DFT results

crystal & space group & case & theory & remark & result \\
\hline
monoclinic ordered ZnSi0.5Ge0.5N2 & Pc, No. 7 & - & GGA-PBE & - & harmonic mean of the directional hole effective masses 1.065 m0 \\
triclinic MoTe4Br & P-1, No. 2 & two-dimensional structure, thickness of 2 layers & DFT-LDA & doubtful & harmonic mean of the directional hole effective masses 0.799 m0 \\
monoclinic ordered InTe0.25S0.25Se0.5 & Cm, No. 8 & two-dimensional structure, 1-layer slab & PBE+D4 & - & harmonic mean of the directional hole effective masses 0.247 m0 \\
monoclinic La2K2SiC3O12 & Pm, No. 6 & - & GGA-PBEsol & doubtful & harmonic mean of the directional hole effective masses 2.442 m0 \\
Li2BiNbO6 & C2/m & - & GGA-PBE & doubtful & harmonic mean of the directional hole effective masses 2.328 m0 \\
trigonal ordered AlP0.5As0.5 & P3m1, No. 156 & - & GGA-PBE & - & harmonic mean of the directional hole effective masses 0.325 m0 \\
rhombohedral GaNaCs2Cl6 & R-3m, No. 166 & - & PBE+D3(BJ) & - & harmonic mean of the directional hole effective masses 2.079 m0 \\
CdMgMo2O8 & P2 & - & DFT-LDA & doubtful & harmonic mean of the directional hole effective masses 1.630 m0 \\
Al3InS6 & R3 & - & GGA-PBEsol & - & harmonic mean of the directional hole effective masses 0.653 m0; Voigt–Reuss–Hill shear modulus 45.73 GPa; Young's modulus (Voigt–Reuss–Hill average) 118.4 GPa; ω_max(Γ) of the simulation cell 389.4 cm^-1; ΔE_mix vs. R-3c Al2S3 and R-3c In2S3 14.87 meV atom⁻¹; Voigt-Reuss-Hill Poisson ratio ν_VRH 0.294 \\
ordered MoTe0.25S0.75Se & - & two-dimensional structure & GLLB-SC & - & harmonic mean of the directional hole effective masses 0.603 m0 \\
monoclinic ordered Sn0.25Ge0.25Si0.5O2 & C2, No. 5 & - & DFT-LDA & - & harmonic mean of the directional hole effective masses 2.580 m0; ΔE_mix vs. C2221 SnSiO4 and C2221 GeSiO4 0.756 meV atom⁻¹ \\
trigonal ordered ZnS0.75Te0.25 & P3m1, No. 156 & - & RPBE & - & harmonic mean of the directional hole effective masses 0.294 m0 \\
monoclinic SnSSe & Pm, No. 6 & - & PBE+D3(BJ) & - & harmonic mean of the directional hole effective masses 0.885 m0 \\
monoclinic ordered InSe0.75S0.25 & C2/m, No. 12 & two-dimensional structure, thickness of 2 layers & revPBE+D3 & - & harmonic mean of the directional hole effective masses 3.431 m0 \\
monoclinic Al6P3As2Sb & C2, No. 5 & - & GGA-PBEsol & - & harmonic mean of the directional hole effective masses 0.273 m0 \\
monoclinic BiSb5Te9 & Cm, No. 8 & two-dimensional structure, 1-layer slab & r²SCAN+D3(BJ) & - & harmonic mean of the directional hole effective masses 0.479 m0 \\